DFT results

amorphous InGaZnO4 (cooled at 270 K/ps), In atom (neighbours O at 2.08, 2.11, 2.13 and 2.48 Å; H at 1.85 Å; nearest metal Ga at 3.03 Å; 1.85 Å from the defect) at an O vacancy holding one H (charge -1; as H on metal; the missing O was bonded to 2 In and 1 Ga; nearest metals Ga at 1.6 Å, In at 2.1 Å, In at 2.7 Å, Ga at 3.5 Å and Ga at 3.6 Å)
functional: LAK on r2SCAN geometries
remark: such values missed their lab check, which had only other elements; a learned potential made the glass; it may ionize in a larger cell; metals trap two of the electrons, and in HSE06 such forms are almost never as stable as charge +1
¹¹⁵In quadrupolar coupling constant C_Q: -134 MHz
η (EFG): 0.75